Calculated properties

Rh5Zn4Sn in P4/mmm by r²SCAN → cell volume per atom 14.0 Å³ per atom